According to RPBE, ScVC2 in R-3m has a D(E) averaged from about 0.2 eV below to about 0.2 eV above E<sub>F</sub> of 0.219 states/eV per atom and a ⟨v<sub>F</sub>⟩ of 4.044 10⁵ m/s.
According to MACE-MPA-0 (machine-learned potential), the (110) surface of Fe2PtNi3 in P4/mmm (3.6 Å film) has an E<sub>surf</sub> of 2.0 J/m².
At the DFT (PBEsol) level, Pb substituting for Ag (Pb<sub>Ag</sub>) in La<sub>2</sub>AgCuSi<sub>2</sub> in P-6m2 (1 in every 4 substituted) shows a D(E) averaged from about 0.4 eV below to about 0.4 eV above E<sub>F</sub> of 0.637 states/eV per atom.
At the DFT (r2SCAN) level, Th<sub>3</sub>Ge<sub>2</sub>(101) surface in P4/mbm (slab thickness = 7.3 Å) shows a D(E) averaged from about 0.2 eV below to about 0.2 eV above E<sub>F</sub> of 0.839 states/eV per atom.
According to DFT (PBE), a neutral Al monovacancy (V<sub>Al</sub>) (site 2 of 5) in ordered AlP<sub>0.6</sub>As<sub>0.4</sub> in Cm (30-atom cell, chemical potentials of the pure elements) (remark: doubtful: it includes the strain energy of another functional's geometry) has a defect formation energy of 3.8 eV.
At the vdW-DF-cx level, CaF2-type NiSi<sub>2</sub>(111) surface (slab thickness = 9.3 Å) shows a D(E) averaged from about 0.2 eV below to about 0.2 eV above E<sub>F</sub> of 0.352 states/eV per atom.
At the DFT (PBEsol) level, neutral antisite Ge on the Zr sublattice (Ge<sub>Zr</sub>) in Zr<sub>2</sub>GeSiO<sub>8</sub> in P-4m2 (24-atom cell, chemical potentials of the pure elements) (remark: doubtful) shows a defect formation energy of 6.0 eV.
According to hybrid DFT (HSE06), a sheet of CrPtSe4 has a maximum site-projected spin moment of 2.929 μ_B.
According to PBE+D3(BJ), MoSeTe in R3m has a bulk modulus of 54 GPa.
According to DFT (PBEsol), hexagonal GeO<sub>2</sub>(0001) surface (slab thickness = 9.5 Å) has an ionization potential of 8.2 eV.
According to DFT (PBE), Fe<sub>3</sub>Ni<sub>2</sub>(110) surface in I4/mmm (slab thickness = 7.1 Å) has a D(E) averaged from about 0.2 eV below to about 0.2 eV above E<sub>F</sub> of 1.049 states/eV per atom, a spin polarisation of the electronic states near the Fermi level of -68.00 % and a maximum site-projected spin moment of 2.975 μ_B.
At the DFT (PBEsol) level, Pb substituting for vanadium (Pb<sub>V</sub>) in MgVCrO<sub>4</sub> in Imma (1 in every 4 substituted) shows a lattice parameter a of 6.074 Å, a b lattice parameter of 5.972 Å, a cell parameter along the c axis of 8.367 Å, a mean dopant–neighbour distance over the 6 closest atoms of 2.329 Å and a ΔV<sub>atom</sub>/V<sub>atom</sub> of 5.595 %.
According to PET-OMAD-S (machine-learned potential), Sc<sub>3</sub>InGaN<sub>5</sub> in Cm has a bulk modulus of 197 GPa.
At the DFT (r2SCAN) level, Nb substituting for Ti in TiAu2 in I4/mmm (1 in 9) (remark: doubtful: it includes the strain energy of another functional's geometry) shows a substitutional energy of 1.2 eV.
According to DFT (PBEsol), AgAlTe2 in R-3m has a lattice parameter a of 4.041 Å and a cell parameter along the c axis of 20.26 Å.
According to DFT (PBEsol), a (110) film of ScRu (about 9 Å thick) has a D(E) averaged from about 0.2 eV below to about 0.2 eV above E<sub>F</sub> of 0.949 states/eV per atom.
At the DFT (r2SCAN) level, Al substituting for Zn in VZn3 in Pm-3m (1 in 24) shows a D(E) averaged from about 0.4 eV below to about 0.4 eV above E<sub>F</sub> of 0.459 states/eV per atom.
At the PET-MAD-S 1.6 (machine-learned potential) level, HfTa3 in Cmmm shows a cell volume per atom of 19 Å³/atom.
According to SCAN, Ge<sub>2</sub>SiC in Cm has a D(E) averaged from about 0.4 eV below to about 0.4 eV above E<sub>F</sub> of 0.060 states/eV per atom.
According to DFT (PBEsol), SnPtSe<sub>4</sub> in P2/m (remark: doubtful: it includes the strain energy of another functional's geometry) has a formation energy per atom of -0.4 eV/atom.
According to WC, Hf<sub>2</sub>SnSiO<sub>8</sub> in I-4m2 (remark: doubtful: it includes the strain energy of another functional's geometry) has an energy of mixing ΔE<sub>mix</sub> (reference states: HfSiO<sub>4</sub> and HfSnO<sub>4</sub>, both in space group I41/amd) of 35.44 meV/atom.
According to PBE+D3(BJ), N substituting for S (N<sub>S</sub>) in 2H-TaS<sub>2</sub> (1 in every 16 substituted) has a lattice parameter a of 3.283 Å, a cell parameter along the c axis of 11.73 Å, a mean dopant–neighbour distance over the 3 closest atoms of 2.031 Å and a ΔV<sub>atom</sub>/V<sub>atom</sub> of -1.062 %.
At the DFT (PBE) level, Si<sub>3</sub>GeSn<sub>2</sub> in Cm shows a D(E) averaged from about 0.2 eV below to about 0.2 eV above E<sub>F</sub> of 0.093 states/eV per atom.
At the DFT (PBEsol) level, AuSn<sub>2</sub>Sb<sub>2</sub>(100) surface in Aea2 (slab thickness = 9.9 Å) shows a vacuum work function of 4.2 eV.
At the DFT (PBEsol) level, MgCoF<sub>4</sub>(010) surface in Cmmm (slab thickness = 13.2 Å) shows a maximum site-projected spin moment of 2.640 μ_B.
According to PET-OMAD-S+D3(BJ) (machine-learned potential), a two-dimensional structure of BiTeI in P3m1 (3 ML) has a cleaving energy of 0.5 J/m².
According to DFT (PBE), Pb2HfSnO6 in Amm2 has a lattice parameter a of 4.168 Å, a b lattice parameter of 8.288 Å, a mass per unit volume of 9.291 g/cc, a ⟨d<sub>NN</sub>⟩ of 2.155 Å and an average bond length from Sn to its 5 closest atoms of 2.075 Å.
According to PET-OMat-S (machine-learned potential), Ti(111) surface in Fm-3m (slab thickness = 4.7 Å) has an E<sub>surf</sub> of 1.6 J/m². Measurements on Ti (phase not stated) find a mean surface energy of 1.7 J/m² (high temperature, printed temperature unit doubtful).
According to DFT (PBEsol), the (010) surface of Zr6CN5 in Cmmm (6.9 Å film) has an E<sub>surf</sub> of 1.5 J/m².
At the DFT (r2SCAN) level, W<sub>3</sub>Mo<sub>2</sub>Ru in Amm2 shows a computed energy gap of 0.0 eV.
At the DFT (PBE) level, Sr<sub>2</sub>Al<sub>3</sub>InS<sub>8</sub> in Pm shows a formation energy per atom of -1.3 eV/atom.
At the PET-MAD-S 1.6 (machine-learned potential) level, NaAgF<sub>2</sub> in P4/mmm shows an energy of mixing ΔE<sub>mix</sub> (reference states: AgF and NaF, both in space group Fm-3m) of 41.34 meV/atom.